crystal  space group  functional  remark  mixing energy relative to HfGeSi₂O₈ and HfGeTi₂O₈ in the I4̄m2 structure [meV atom⁻¹]
ordered Hf₀.₅Ti₀.₅Ge₀.₅Si₀.₅O₄  #119  WC  doubtful: it includes the strain energy of another functional's geometry  72.07